sodium platinum silicide (NaPt3Si2) (space group Imm2, no. 44) was studied in DFT (r2SCAN), where its elongation of the Wulff shape equals 1.11, its ECS flatness equals 1.03, its area fraction of the dominant facet family in the Wulff shape equals 23 %, its mean specific surface energy of the Wulff polyhedron equals 1.16 J/m², its formation energy E_f of 5 nm NPs equals -0.575 eV atom⁻¹ and its sphericity of the Wulff shape equals 0.94.
Within DFT (r2SCAN), intermetallic Y2TcAl3 (space group P6_3/mmc, no. 194) is found to have an elongation of the Wulff shape of 1.29, an ECS flatness of 1, an area fraction of the dominant facet family in the Wulff shape of 32 %, a mean specific surface energy of the Wulff polyhedron of 1.54 J/m², a formation energy E_f of 5 nm NPs of -0.324 eV atom⁻¹ and a sphericity of the Wulff shape of 0.96.
zirconium nickel germanide (Zr3NiGe2) (space group Pnma, no. 62) was studied in DFT (r2SCAN), where its elongation of the Wulff shape equals 1, its ECS flatness equals 1.09, its area fraction of the dominant facet family in the Wulff shape equals 26.4 %, its mean specific surface energy of the Wulff polyhedron equals 1.80 J/m², its formation energy E_f of 5 nm NPs equals -0.546 eV atom⁻¹ and its sphericity of the Wulff shape equals 0.95.
intermetallic MgNi3 (space group Pm-3m, no. 221) was studied in r²SCAN+rVV10, where its elongation of the Wulff shape equals 1, its ECS flatness equals 1, its area fraction of the dominant facet family in the Wulff shape equals 38 %, its mean specific surface energy of the Wulff polyhedron equals 2.048 J/m², its formation energy E_f of 5 nm NPs equals 0.173 eV atom⁻¹ and its sphericity of the Wulff shape equals 0.97.
Within r²SCAN+rVV10, intermetallic Li5Ca2Zn12 (space group R-3m, no. 166) is found to have an elongation of the Wulff shape of 1, an ECS flatness of 1.033, an area fraction of the dominant facet family in the Wulff shape of 28 %, a mean specific surface energy of the Wulff polyhedron of 1.03 J/m², a formation energy E_f of 5 nm NPs of -0.081 eV atom⁻¹ and a sphericity of the Wulff shape of 0.97.
Within DFT (r2SCAN), manganese nickel arsenide (MnNi6As) (space group P4/mmm, no. 123) is found to have an elongation of the Wulff shape of 1.08, an ECS flatness of 1, an area fraction of the dominant facet family in the Wulff shape of 51 %, a mean specific surface energy of the Wulff polyhedron of 1.85 J/m², a formation energy E_f of 5 nm NPs of 0.001 eV atom⁻¹ and a sphericity of the Wulff shape of 0.94.
beta-CdP2 (space group P43212) was studied in r²SCAN+rVV10, where its elongation of the Wulff shape equals 1, its ECS flatness equals 1.17, its area fraction of the dominant facet family in the Wulff shape equals 30 %, its mean specific surface energy of the Wulff polyhedron equals 0.76 J/m², its formation energy E_f of 5 nm NPs equals -0.036 eV atom⁻¹ and its sphericity of the Wulff shape equals 0.94.
perovskite RhCaO3 was studied in DFT (r2SCAN), where its elongation of the Wulff shape equals 1.01, its ECS flatness equals 1.006, its mean specific surface energy of the Wulff polyhedron equals 1.45 J/m², its formation energy E_f of 5 nm NPs equals -1.766 eV atom⁻¹ and its sphericity of the Wulff shape equals 0.96.
Within DFT (r2SCAN), A-site-ordered perovskite Fe4Cu3LaO12 is found to have an elongation of the Wulff shape of 1, an ECS flatness of 1, a mean specific surface energy of the Wulff polyhedron of 1.074 J/m² and a formation energy E_f of 5 nm NPs of -1.496 eV atom⁻¹.
Within r²SCAN+rVV10, intermetallic Hf3Al2 (space group P4_2/mnm, no. 136) is found to have an elongation of the Wulff shape of 1, an ECS flatness of 1.019, an area fraction of the dominant facet family in the Wulff shape of 25 %, a mean specific surface energy of the Wulff polyhedron of 2.20 J/m², a formation energy E_f of 5 nm NPs of -0.049 eV atom⁻¹ and a sphericity of the Wulff shape of 0.98.
Within r²SCAN+rVV10, MoSi2-type MoU2 is found to have an elongation of the Wulff shape of 1.02, an ECS flatness of 1, a mean specific surface energy of the Wulff polyhedron of 2.19 J/m², a formation energy E_f of 5 nm NPs of 0.417 eV atom⁻¹, a sphericity of the Wulff shape of 0.97 and a contribution of {001} to the surface area of the equilibrium crystal shape (ECS) of 6 %.
Zr3TiN4 (space group R-3m) was studied in r²SCAN+rVV10, where its elongation of the Wulff shape equals 1, its ECS flatness equals 1, its area fraction of the dominant facet family in the Wulff shape equals 98 %, its mean specific surface energy of the Wulff polyhedron equals 1.799 J/m², its formation energy E_f of 5 nm NPs equals -1.795 eV atom⁻¹ and its sphericity of the Wulff shape equals 0.81.
α-BiLi was studied in r²SCAN+rVV10, where its elongation of the Wulff shape equals 1.14, its ECS flatness equals 1, its mean specific surface energy of the Wulff polyhedron equals 0.48 J/m², its formation energy E_f of 5 nm NPs equals -0.315 eV atom⁻¹ and its sphericity of the Wulff shape equals 0.92.
intermetallic Ta2Nb6W (space group P-1, no. 2) was studied in DFT (r2SCAN), where its elongation of the Wulff shape equals 1, its ECS flatness equals 1.02, its area fraction of the dominant facet family in the Wulff shape equals 15 %, its mean specific surface energy of the Wulff polyhedron equals 2.46 J/m², its formation energy E_f of 5 nm NPs equals 0.345 eV atom⁻¹ and its sphericity of the Wulff shape equals 0.93.
Within r²SCAN+rVV10, Y2PS (space group R-3m, no. 166) is found to have an elongation of the Wulff shape of 1, an ECS flatness of 1, an area fraction of the dominant facet family in the Wulff shape of 100 %, a mean specific surface energy of the Wulff polyhedron of 0.94 J/m², a formation energy E_f of 5 nm NPs of -1.976 eV atom⁻¹ and a sphericity of the Wulff shape of 0.81.
Within DFT (r2SCAN), PrGeSi (space group Imma) is found to have an elongation of the Wulff shape of 1.08, an ECS flatness of 1.29, an area fraction of the dominant facet family in the Wulff shape of 33 %, a mean specific surface energy of the Wulff polyhedron of 0.64 J/m², a formation energy E_f of 5 nm NPs of -0.531 eV atom⁻¹ and a sphericity of the Wulff shape of 0.92.
Within DFT (r2SCAN), dysprosium iridium silicide (DyIrSi) (space group Pnma, no. 62) is found to have an elongation of the Wulff shape of 1.19, an ECS flatness of 1.069, an area fraction of the dominant facet family in the Wulff shape of 33 %, a mean specific surface energy of the Wulff polyhedron of 1.51 J/m², a formation energy E_f of 5 nm NPs of -0.948 eV atom⁻¹ and a sphericity of the Wulff shape of 0.93.
zirconium chromium antimonide (Zr5CrSb2) (space group I4/mcm, no. 140) was studied in DFT (r2SCAN), where its elongation of the Wulff shape equals 1.14, its ECS flatness equals 1, its mean specific surface energy of the Wulff polyhedron equals 1.45 J/m², its formation energy E_f of 5 nm NPs equals -0.290 eV atom⁻¹ and its sphericity of the Wulff shape equals 0.96.
intermetallic LaMg3Ir (space group P2_1/m, no. 11) was studied in r²SCAN+rVV10, where its elongation of the Wulff shape equals 1.08, its ECS flatness equals 1.15, its area fraction of the dominant facet family in the Wulff shape equals 23 %, its mean specific surface energy of the Wulff polyhedron equals 0.942 J/m², its formation energy E_f of 5 nm NPs equals -0.169 eV atom⁻¹ and its sphericity of the Wulff shape equals 0.94.
Within DFT (r2SCAN), yttrium titanium nitride (Y2TiN3) (space group P-3m1, no. 164) is found to have an elongation of the Wulff shape of 1.01, an ECS flatness of 1, an area fraction of the dominant facet family in the Wulff shape of 100 %, a mean specific surface energy of the Wulff polyhedron of 1.05 J/m², a formation energy E_f of 5 nm NPs of -1.711 eV atom⁻¹ and a sphericity of the Wulff shape of 0.81.
cadmium beryllium telluride (Cd3BeTe4) (space group P-43m, no. 215) was studied in r²SCAN+rVV10, where its elongation of the Wulff shape equals 1, its ECS flatness equals 1, its area fraction of the dominant facet family in the Wulff shape equals 98 %, its mean specific surface energy of the Wulff polyhedron equals 0.392 J/m², its formation energy E_f of 5 nm NPs equals -0.373 eV atom⁻¹ and its sphericity of the Wulff shape equals 0.91.
Within r²SCAN+rVV10, intermetallic Sr2Mg3Al (space group P6_3/mmc, no. 194) is found to have an elongation of the Wulff shape of 1, an ECS flatness of 1.04, an area fraction of the dominant facet family in the Wulff shape of 31 %, a mean specific surface energy of the Wulff polyhedron of 0.778 J/m², a formation energy E_f of 5 nm NPs of 0.028 eV atom⁻¹ and a sphericity of the Wulff shape of 0.98.
Within DFT (r2SCAN), tantalum cadmium nitride (Ta3Cd2N) (space group P4_132, no. 213) is found to have an elongation of the Wulff shape of 1, an ECS flatness of 1, an area fraction of the dominant facet family in the Wulff shape of 47 %, a mean specific surface energy of the Wulff polyhedron of 1.99 J/m², a formation energy E_f of 5 nm NPs of -0.084 eV atom⁻¹ and a sphericity of the Wulff shape of 0.97.
Within r²SCAN+rVV10, intermetallic Hf3CuGa3 (space group C2/m, no. 12) is found to have an elongation of the Wulff shape of 1.06, an ECS flatness of 1.02, an area fraction of the dominant facet family in the Wulff shape of 18.2 %, a mean specific surface energy of the Wulff polyhedron of 2.10 J/m², a formation energy E_f of 5 nm NPs of -0.252 eV atom⁻¹ and a sphericity of the Wulff shape of 0.95.
intermetallic YAg2 (space group I4/mmm, no. 139) was studied in DFT (r2SCAN), where its elongation of the Wulff shape equals 1.15, its ECS flatness equals 1, its area fraction of the dominant facet family in the Wulff shape equals 29 %, its mean specific surface energy of the Wulff polyhedron equals 1.17 J/m², its formation energy E_f of 5 nm NPs equals -0.116 eV atom⁻¹ and its sphericity of the Wulff shape equals 0.94.
intermetallic MnCo2In8 (space group Cmmm, no. 65) was studied in DFT (r2SCAN), where its elongation of the Wulff shape equals 1.06, its ECS flatness equals 1.004, its area fraction of the dominant facet family in the Wulff shape equals 21 %, its mean specific surface energy of the Wulff polyhedron equals 0.84 J/m², its formation energy E_f of 5 nm NPs equals 0.138 eV atom⁻¹ and its sphericity of the Wulff shape equals 0.96.
barium iridium oxide (Ba4Ir3O10) (space group P2_1/c, no. 14) was studied in DFT (r2SCAN), where its elongation of the Wulff shape equals 1.06, its ECS flatness equals 1.19, its area fraction of the dominant facet family in the Wulff shape equals 24 %, its mean specific surface energy of the Wulff polyhedron equals 0.808 J/m², its formation energy E_f of 5 nm NPs equals -1.872 eV atom⁻¹ and its sphericity of the Wulff shape equals 0.92.
Within r²SCAN+rVV10, Sc10Ge3Te3 (space group P-62m, no. 189) is found to have an elongation of the Wulff shape of 1, an ECS flatness of 1.12, an area fraction of the dominant facet family in the Wulff shape of 44 %, a mean specific surface energy of the Wulff polyhedron of 1.166 J/m², a formation energy E_f of 5 nm NPs of -0.755 eV atom⁻¹ and a sphericity of the Wulff shape of 0.94.
Y5Se2S5 (space group C2/m, no. 12) was studied in r²SCAN+rVV10, where its elongation of the Wulff shape equals 1.03, its ECS flatness equals 1.142, its area fraction of the dominant facet family in the Wulff shape equals 47 %, its mean specific surface energy of the Wulff polyhedron equals 0.79 J/m², its formation energy E_f of 5 nm NPs equals -2.179 eV atom⁻¹ and its sphericity of the Wulff shape equals 0.88.
Within DFT (r2SCAN), LaCu3Si2 (space group C2/m) is found to have an elongation of the Wulff shape of 1.03, an ECS flatness of 1.13, an area fraction of the dominant facet family in the Wulff shape of 14 %, a mean specific surface energy of the Wulff polyhedron of 1.294 J/m², a formation energy E_f of 5 nm NPs of -0.293 eV atom⁻¹ and a sphericity of the Wulff shape of 0.95.
Mn2Ir (space group Cmcm) was studied in DFT (r2SCAN), where its elongation of the Wulff shape equals 1.01, its ECS flatness equals 1.05, its area fraction of the dominant facet family in the Wulff shape equals 37 %, its mean specific surface energy of the Wulff polyhedron equals 2.12 J/m², its formation energy E_f of 5 nm NPs equals -0.178 eV atom⁻¹ and its sphericity of the Wulff shape equals 0.95.
hafnium molybdenum nitride (HfMoN) (space group P4/nmm, no. 129) was studied in DFT (r2SCAN), where its elongation of the Wulff shape equals 1, its ECS flatness equals 1.37, its area fraction of the dominant facet family in the Wulff shape equals 56 %, its mean specific surface energy of the Wulff polyhedron equals 1.935 J/m², its formation energy E_f of 5 nm NPs equals -1.041 eV atom⁻¹ and its sphericity of the Wulff shape equals 0.81.